Computed values

## amorphous ternary oxide containing indium and zinc in a mole ratio of 5 to 1, O atom (bonded to 2 In and 1 Zn; 3.52 Å from the defect) at an O vacancy (charge +2; the missing O was bonded to 3 In and 1 Zn; nearest metals Zn at 1.3 Å, In at 2.3 Å, In at 2.4 Å, In at 2.9 Å and Zn at 3.2 Å)
HSE06 on r²SCAN geometries results
remark: such values missed their lab check; a learned potential made the glass; includes a lasting rearrangement of the glass
¹⁷O quadrupolar coupling constant C_Q: -4.69 MHz

## amorphous phase of In-Ga-Zn-O with 3:2:1 cation stoichiometry, O atom (bonded to 2 In and 1 Ga; 2.84 Å from the defect) at an O vacancy holding two H (charge +2; as one H on metal and a hydroxyl; the missing O was bonded to 2 In and 2 Ga; nearest metals Ga at 1.7 Å, In at 2.3 Å, In at 2.4 Å, Ga at 2.6 Å and In at 3.5 Å)
HSE06 on r²SCAN geometries results
remark: such values missed their lab check; a learned potential made the glass
¹⁷O quadrupolar coupling constant C_Q: 5.98 MHz